{"formula": "Cu2AlGaSe4", "sg": "I-4", "xc": "PBEsol", "remark": "doubtful: it includes the strain energy of another functional's geometry", "enthalpy of mixing ΔH_mix from the I-42d end members CuAlSe2 and CuGaSe2 [meV/atom]": 1.245}